crystal; system; theory; remark; nuclear quadrupole coupling constant C_Q of ⁷¹Ga [MHz]
underdense amorphous InGaZnO4 of density 4.75 g/cm³; "Ga atom (bonded to 5 O; 3.46 Å from the defect) at an O vacancy holding one H (charge -1; as H on metal; the missing O was bonded to 1 Ga and 3 Zn; nearest metals Ga at 1.7 Å, Zn at 1.8 Å, Zn at 2.1 Å, Ga at 3.7 Å and In at 3.7 Å)"; HSE06 on r2SCAN geometries; "such values missed their lab check; a learned potential made the glass; it may ionize in a larger cell; metals trap two of the electrons, and in HSE06 such forms are almost never as stable as charge +1"; -10.2